Simulation summary

Within r²SCAN+rVV10 shifted to the HSE06 gap, C9H10EuN3O9 (P-1) is found to have a refractive index at 589 nm (at 46° from a) of 1.54, a refractive index at 589 nm (at 20° from c) of 1.79 and a refractive index at 589 nm (at 56° from a) of 1.87.
Within r²SCAN shifted to the HSE06 gap, K2(HF)4(HF2)F (P21/c) is found to have a refractive index at 589 nm (along b) of 1.33, a refractive index at 589 nm (along c) of 1.33 and a refractive index at 589 nm (perpendicular to the bc plane) of 1.35.
AcON (C2/m) was studied in r²SCAN shifted to the HSE06 gap, where its refractive index at 589 nm (perpendicular to the ab plane) equals 2.21, its refractive index at 589 nm (along b) equals 3.23 and its refractive index at 589 nm (along a) equals 4.31.
DyAl3C3 (P63/mmc) was studied in r²SCAN shifted to the HSE06 gap, where its refractive index at 589 nm (across c) equals 3.49 and its refractive index at 589 nm (along c) equals 3.70.
C5H13ClN2O2S (P21/m) was studied in r²SCAN+rVV10 shifted to the HSE06 gap, where its refractive index at 589 nm (at 51° from c) equals 1.64, its refractive index at 589 nm (along b) equals 1.66 and its refractive index at 589 nm (at 39° from a) equals 1.66.
RbIn2TiI6 (P1) was studied in r²SCAN+U+rVV10 shifted to the HSE06 gap, where its refractive index at 589 nm (at 32° from a) equals 2.18, its refractive index at 589 nm (at 21° from c) equals 2.34 and its refractive index at 589 nm (at 31° from b) equals 2.60.
Within r²SCAN+rVV10 shifted to the HSE06 gap, C28H40Cl4N2Nb (P1) is found to have a refractive index at 589 nm (at 57° from b) of 1.84, a refractive index at 589 nm (at 34° from c) of 1.88 and a refractive index at 589 nm (at 34° from b) of 1.98.
Within r²SCAN+rVV10 shifted to the HSE06 gap, CePmO2I2 (P4mm) is found to have a refractive index at 589 nm (across c) of 2.04 and a refractive index at 589 nm (along c) of 1.95.
Within r²SCAN+rVV10 shifted to the HSE06 gap, C7H4O3S (P21/c) is found to have a refractive index at 589 nm (at 25° from a) of 1.56, a refractive index at 589 nm (along b) of 1.94 and a refractive index at 589 nm (at 23° from c) of 2.17.
Rb2AmBr6 (C2/m) was studied in r²SCAN+rVV10 shifted to the HSE06 gap, where its refractive index at 589 nm (at 40° from a) equals 1.53, its refractive index at 589 nm (along b) equals 1.56 and its refractive index at 589 nm (at 38° from c) equals 1.76.
NaAc2InTe4 (P2/m) was studied in r²SCAN+rVV10 shifted to the HSE06 gap, where its refractive index at 589 nm (nearly perpendicular to the ab plane) equals 3.16, its refractive index at 589 nm (at 8° from a) equals 3.20 and its refractive index at 589 nm (along b) equals 3.22.
BaSmAuTe3 (Cmcm) was studied in r²SCAN+rVV10 shifted to the HSE06 gap, where its refractive index at 589 nm (along a) equals 3.51, its refractive index at 589 nm (along b) equals 3.45 and its refractive index at 589 nm (along c) equals 3.58.